First-principles data

ZrSiO4 (I41/amd), F on O's site next to P on Si's site, charge 0, atom: P with 3 O at 1.57 to 1.59 Å and 1 Si at 2.34 Å, part of the defect / PBEsol ΔSCF on r2SCAN geometries (remark: such values missed their lab check, which had only other elements) / ΔEB(P 2p) relative to P_Si (q = +1) -2.21 eV
HfSiO4 (I41/amd), P on Si's site next to P on Si's site, charge 0, atom: P with 4 O at 1.54 to 1.55 Å, part of the defect / PBEsol ΔSCF on r2SCAN geometries (remark: such values missed their lab check, which had only other elements) / ΔEB(P 2p) relative to P_Si (q = +1) -0.28 eV
cubic gallium monophosphide, complex of nitrogen incorporated on the phosphorus sublattice and a phosphorus vacancy defect, charge +1, atom: P with 4 Ga at 2.34 to 2.40 Å, 3.8 Å from the defect / HSE06 ΔSCF on r2SCAN geometries (remark: such values missed their lab check, which had only other elements; one k-point can split like atoms by about 0.3 eV) / P 2p core-electron binding energy shift (ΔCEBE) relative to the pristine lattice 0.49 eV
4H-carborundum, complex of gallium incorporated on the silicon sublattice and phosphorus incorporated on the carbon sublattice, 4H polytype, charge 0, on the C site with 4 Si at 1.89 Å and the Si site with 4 C at 1.89 to 1.90 Å, atom: P with 3 Si at 2.12 to 2.13 Å and 1 Ga at 2.20 Å, part of the defect / PBEsol ΔSCF on r2SCAN geometries (remark: such values missed their lab check, which had only other elements) / ΔEB(P 2p) relative to P_Si (q = +1) -3.60 eV